Computed values

1. amorphous In-Ga-Zn-O (In:Ga:Zn = 3:2:1), O atom (bonded to 1 Ga and 3 Zn; 3.93 Å from the defect) at interstitial H (charge -1; as H on metal; nearest metals Zn at 1.7 Å, Zn at 1.8 Å, Ga at 3.1 Å, Zn at 3.1 Å and Ga at 3.2 Å): HSE06 on r²SCAN geometries (remark: such values missed their lab check; a learned potential made the glass; usually not the lowest form at this charge) quadrupole coupling C_Q of ¹⁷O -2.26 MHz